Crystal & Method & Remark & Result \\
\hline
NaRhO2(0001)/silicon carbide (111)B (F-43m) junction & r²SCAN+rVV10 with HSE06 band edges & - & valence offset (film less substrate) -1.10 eV; conduction offset (film less substrate) -0.08 eV \\
zirconium triselenide (001)/zinc germanium phosphide (110) junction & r²SCAN+rVV10 with HSE06 band edges & - & valence offset (film less substrate) -0.52 eV; conduction offset (film less substrate) -1.44 eV \\
magnesium germanium arsenide (100)/magnesium silicon arsenide (100) junction, coincidence cell 3 & r²SCAN+rVV10 with HSE06 band edges & not checked against measurements & valence offset (film less substrate) 0.23 eV; conduction offset (film less substrate) -0.02 eV \\
LiTa3O8(110)/calcium pyroniobate (110) junction & r²SCAN+rVV10 with HSE06 band edges & - & valence offset (film less substrate) -2.02 eV; conduction offset (film less substrate) -0.04 eV \\
hexagonal molybdenum disulfide (0001)/yttrium scandate (110) junction & r²SCAN+rVV10 with HSE06 band edges & - & valence offset (film less substrate) 0.48 eV; conduction offset (film less substrate) -4.38 eV \\
Sr4As2O(110)/ScPtSb(110) junction & r²SCAN+rVV10 with HSE06 band edges & - & valence offset (film less substrate) -1.08 eV; conduction offset (film less substrate) -0.10 eV \\
lanthanum yttrium oxide (100)/bismuth oxyiodide (001) junction & r²SCAN+rVV10 with HSE06 band edges & - & valence offset (film less substrate) 0.44 eV \\
P42/mnm MgF2(110) on F-43m NbFeSb(110) & r²SCAN+rVV10 with HSE06 band edges & - & valence offset (film less substrate) -6.29 eV; conduction offset (film less substrate) 2.09 eV \\
magnesium fluoride (110)/platinum dioxide (110) junction & r²SCAN+rVV10 with HSE06 band edges & - & valence offset (film less substrate) -3.40 eV; conduction offset (film less substrate) 4.12 eV \\
silicon carbide (100) (F-43m)/nickel oxide (100) junction & r²SCAN+rVV10 with HSE06 band edges & - & valence offset (film less substrate) 1.24 eV; conduction offset (film less substrate) -1.17 eV \\
gallium arsenide (110)/cadmium tin phosphide (110) junction & r²SCAN+rVV10 & not checked against measurements & valence offset (film less substrate) 0.29 eV; conduction offset (film less substrate) 0.38 eV \\
CaZnF4(112)/tellurium dioxide (110) junction & r²SCAN+rVV10 with HSE06 band edges & - & valence offset (film less substrate) -2.77 eV; conduction offset (film less substrate) 0.93 eV \\